crystal	space group	system	method	remark	isotropic ¹³⁹La hyperfine coupling a [MHz]	axial ¹³⁹La hyperfine coupling b (A∥ = a + 2b) [MHz]
hexagonal lanthanum sesquioxide	P3̄m1	H–Hf complex (Hᵢ–Hf_{La}), charge -1, spin 1/2, about Cs symmetry, nucleus: La with 7 O at 2.36 to 2.84 Å, 3.86 Å from the atom with the most spin	PBEsol on HSE06 geometries	hardly checked against measurements for such a metal; a lower, rearranged state exists; the cell is far too small for this state; the orbital term is left out, and may be large; the isotropic part lacks core polarization	-1.82	5.07